beta-molybdenum digermanide was studied in r2SCAN, where its modulus of the germanium nuclear quadrupole coupling e²Qq/h equals 3.24 MHz and its highest nuclear quadrupole resonance frequency of germanium equals 0.540 MHz. Within r2SCAN, niobium monosulfide [I41md] is found to have a modulus of the sulfur nuclear quadrupole coupling e²Qq/h of 2.54 MHz and a highest nuclear quadrupole resonance frequency of sulfur of 1.35 MHz. C16H26O2S2 [P-1] was studied in r²SCAN+rVV10, where its modulus of the sulfur nuclear quadrupole coupling e²Qq/h equals 29.6 MHz and its highest nuclear quadrupole resonance frequency of sulfur equals 15.0 MHz. KEuCu2Te4 [P4mm] was studied in r²SCAN+rVV10, where its modulus of the europium nuclear quadrupole coupling e²Qq/h equals 13.9 MHz, its highest nuclear quadrupole resonance frequency of europium equals 4.18 MHz, its electric field gradient Vzz at Cu equals -1.80 ×10²¹ V/m², its (Vxx − Vyy)/Vzz at the Cu site equals 0.09, its modulus of the copper nuclear quadrupole coupling e²Qq/h equals 9.56 MHz and its highest nuclear quadrupole resonance frequency of copper equals 4.79 MHz.